First-principles data

Al3Cu3Se8Si (P-4, No. 81) by PET-OMAD-S (machine-learned potential) -> C44 38.36 GPa, Hill-averaged Poisson ratio 0.301, polycrystalline longitudinal sound velocity 4.446 km/s, isotropic aggregate V_S 2.373 km/s, Debye temperature derived from elastic moduli 282.4 K
Ga6P5Sb (P3m1, No. 156) by PET-OMat-S (machine-learned potential) -> C44 35.67 GPa, Hill-averaged Poisson ratio 0.246, Vickers hardness predicted by an empirical model 6.151 GPa, polycrystalline longitudinal sound velocity 5.284 km/s, isotropic aggregate V_S 3.069 km/s, Debye temperature derived from elastic moduli 360.5 K
BIn2LaRu2 (P4/mmm, No. 123) by PET-OMat-S (machine-learned potential) -> C44 67.07 GPa, Hill-averaged Poisson ratio 0.234, polycrystalline longitudinal sound velocity 5.154 km/s, isotropic aggregate V_S 3.037 km/s, Debye temperature derived from elastic moduli 375.8 K
AuI4K5 (I4/mmm, No. 139) by PET-MAD-S 1.6+D3(BJ) (machine-learned potential) -> C44 3.72 GPa, Hill-averaged Poisson ratio 0.268, polycrystalline longitudinal sound velocity 2.515 km/s, isotropic aggregate V_S 1.416 km/s, Debye temperature derived from elastic moduli 135.5 K
F6NiW (R-3, No. 148) by LDA -> C44 46.50 GPa, largest local spin magnetic moment μ_spin 1.238 μB, Hill-averaged Poisson ratio 0.338, polycrystalline longitudinal sound velocity 4.308 km/s, isotropic aggregate V_S 2.133 km/s, Debye temperature derived from elastic moduli 319.4 K
Mg2CdZnSe4 (R3m) by SevenNet-l3i5 (machine-learned potential) -> C44 14.73 GPa, Hill-averaged Poisson ratio 0.336, polycrystalline longitudinal sound velocity 4.062 km/s, isotropic aggregate V_S 2.020 km/s, Debye temperature derived from elastic moduli 225.1 K
AgBaGeNaSe4 (I-4, No. 82) by SevenNet-0 (machine-learned potential) -> C44 8.59 GPa, Hill-averaged Poisson ratio 0.361, polycrystalline longitudinal sound velocity 2.919 km/s, isotropic aggregate V_S 1.363 km/s, Debye temperature derived from elastic moduli 149.4 K
Hg5Mg3S5Te3 (P3m1, No. 156) by PBEsol -> C44 10.45 GPa, Hill-averaged Poisson ratio 0.373, polycrystalline longitudinal sound velocity 3.317 km/s, isotropic aggregate V_S 1.492 km/s, Debye temperature derived from elastic moduli 165.7 K
GeKO3 (P4mm, No. 99) by SevenNet-0 (machine-learned potential) (remark: doubtful: the cell is unstable against strain in DFT) -> C44 17.04 GPa, Hill-averaged Poisson ratio 0.368, polycrystalline longitudinal sound velocity 5.217 km/s, isotropic aggregate V_S 2.382 km/s, Debye temperature derived from elastic moduli 325.9 K
Al2AuNi (P3m1, No. 156) by SevenNet-l3i5 (machine-learned potential) -> C44 28.20 GPa, Hill-averaged Poisson ratio 0.423, polycrystalline longitudinal sound velocity 4.378 km/s, isotropic aggregate V_S 1.601 km/s, Debye temperature derived from elastic moduli 216.3 K
AgCu2Ti (P4mm, No. 99) by MACE-MPA-0 (machine-learned potential) -> C44 64.83 GPa, Hill-averaged Poisson ratio 0.381, polycrystalline longitudinal sound velocity 4.239 km/s, isotropic aggregate V_S 1.858 km/s, Debye temperature derived from elastic moduli 254.7 K
BaNb2F6 (P-31m) by PET-MAD-S 1.6 (machine-learned potential) -> C44 32.79 GPa, ω_max(Γ) of the simulation cell 490.5 1/cm, Hill-averaged Poisson ratio 0.341, polycrystalline longitudinal sound velocity 4.667 km/s, isotropic aggregate V_S 2.293 km/s, Debye temperature derived from elastic moduli 309.7 K
Al4Ca3Cd2 (P-62m, No. 189) by MACE-MPA-0 (machine-learned potential) -> C44 30.74 GPa, Hill-averaged Poisson ratio 0.283, polycrystalline longitudinal sound velocity 4.290 km/s, isotropic aggregate V_S 2.358 km/s, Debye temperature derived from elastic moduli 272.4 K
Ga3Y (Pm-3m, No. 221) by r2SCAN -> C44 40.85 GPa, Hill-averaged Poisson ratio 0.260, polycrystalline longitudinal sound velocity 4.469 km/s, isotropic aggregate V_S 2.546 km/s, Debye temperature derived from elastic moduli 315.1 K
Li2TlPO4 (I-42m) by MACE-MPA-0 (machine-learned potential) -> C44 4.23 GPa, Hill-averaged Poisson ratio 0.400
Bi3GaMn2 (P-4m2, No. 115) by PET-OMat-S (machine-learned potential) -> C44 1.79 GPa, Hill-averaged Poisson ratio 0.438, polycrystalline longitudinal sound velocity 2.670 km/s, isotropic aggregate V_S 0.890 km/s, Debye temperature derived from elastic moduli 106.3 K
CHf3N3Zr (P3m1, No. 156) by PET-OMat-S (machine-learned potential) -> C44 111.7 GPa, Hill-averaged Poisson ratio 0.246, polycrystalline longitudinal sound velocity 6.011 km/s, isotropic aggregate V_S 3.489 km/s, Debye temperature derived from elastic moduli 502.5 K
AuCuTiZn (F-43m, No. 216) by PBEsol -> C44 84.14 GPa, direction-averaged Drude plasma frequency 3.629 eV, (ρλ)_avg over directions 15.95 10⁻¹⁶ Ω m², Hill-averaged Poisson ratio 0.399
Ba2HgCu (R3m) by MACE-MPA-0 (machine-learned potential) -> C44 3.27 GPa, Hill-averaged Poisson ratio 0.293, polycrystalline longitudinal sound velocity 1.758 km/s, isotropic aggregate V_S 0.951 km/s, Debye temperature derived from elastic moduli 90.64 K
Cd3Hg2Te7Zn2 (R3m, No. 160) by Stillinger-Weber (force field) -> C44 15.29 GPa, Hill-averaged Poisson ratio 0.324, polycrystalline longitudinal sound velocity 3.292 km/s, isotropic aggregate V_S 1.680 km/s, Debye temperature derived from elastic moduli 176.2 K
Au3KNa2Sb2 (R-3m, No. 166) by PBEsol -> C44 19.54 GPa, ω_max(Γ) of the simulation cell 197.8 1/cm, Hill-averaged Poisson ratio 0.275, polycrystalline longitudinal sound velocity 2.625 km/s, isotropic aggregate V_S 1.462 km/s, Debye temperature derived from elastic moduli 164.6 K
Al2BaGe2O8 (P-3, No. 147) by rigid-ion Morse (force field) -> C44 26.62 GPa, Hill-averaged Poisson ratio 0.292, polycrystalline longitudinal sound velocity 5.453 km/s, isotropic aggregate V_S 2.953 km/s, Debye temperature derived from elastic moduli 394.4 K
CaLaPt2Zn2 (P-3m1, No. 164) by r2SCAN -> C44 21.87 GPa, Hill-averaged Poisson ratio 0.405, polycrystalline longitudinal sound velocity 3.214 km/s, isotropic aggregate V_S 1.282 km/s, Debye temperature derived from elastic moduli 155.7 K
Bi3Sb2Se (P-3m1) by PET-MAD-S 1.6 (machine-learned potential) -> C44 38.10 GPa, Hill-averaged Poisson ratio 0.316, polycrystalline longitudinal sound velocity 3.308 km/s, isotropic aggregate V_S 1.717 km/s, Debye temperature derived from elastic moduli 182.8 K
AlCrMn (P4/nmm, No. 129) by PET-OMat-S (machine-learned potential) -> C44 123.3 GPa, Hill-averaged Poisson ratio 0.236, polycrystalline longitudinal sound velocity 7.204 km/s, isotropic aggregate V_S 4.234 km/s, Debye temperature derived from elastic moduli 610.1 K
BTeZr2 (R-3m, No. 166) by PET-OMat-S (machine-learned potential) -> C44 86.02 GPa, Hill-averaged Poisson ratio 0.242, polycrystalline longitudinal sound velocity 5.515 km/s, isotropic aggregate V_S 3.219 km/s, Debye temperature derived from elastic moduli 395.0 K
CuGaY2 (P4/mmm, No. 123) by MACE-MPA-0 (machine-learned potential) -> C44 43.66 GPa, Hill-averaged Poisson ratio 0.276, polycrystalline longitudinal sound velocity 4.567 km/s, isotropic aggregate V_S 2.539 km/s, Debye temperature derived from elastic moduli 299.7 K
CsF6KSe (P312, No. 149) by PET-MAD-S 1.6+D3(BJ) (machine-learned potential) -> C44 7.26 GPa, Hill-averaged Poisson ratio 0.388, polycrystalline longitudinal sound velocity 2.645 km/s, isotropic aggregate V_S 1.133 km/s, Debye temperature derived from elastic moduli 135.8 K
BeMgP4Pb2 (I-4, No. 82) by PET-OMAD-S (machine-learned potential) -> C44 36.60 GPa, Hill-averaged Poisson ratio 0.302, polycrystalline longitudinal sound velocity 4.316 km/s, isotropic aggregate V_S 2.299 km/s, Debye temperature derived from elastic moduli 268.2 K
MgGa2Te4 (I-4) by PET-OMat-S (machine-learned potential) -> C44 22.49 GPa, Hill-averaged Poisson ratio 0.249, polycrystalline longitudinal sound velocity 3.098 km/s, isotropic aggregate V_S 1.792 km/s, Debye temperature derived from elastic moduli 183.7 K
Br4CsMgRb (I4mm, No. 107) by PBEsol -> C44 4.17 GPa, ω_max(Γ) of the simulation cell 224.2 1/cm, Hill-averaged Poisson ratio 0.307, polycrystalline longitudinal sound velocity 2.691 km/s, isotropic aggregate V_S 1.421 km/s, Debye temperature derived from elastic moduli 145.0 K
Al2GdZn2 (I4/mmm, No. 139) by PET-OMat-S (machine-learned potential) -> C44 62.38 GPa, Hill-averaged Poisson ratio 0.233, polycrystalline longitudinal sound velocity 4.854 km/s, isotropic aggregate V_S 2.864 km/s, Debye temperature derived from elastic moduli 355.3 K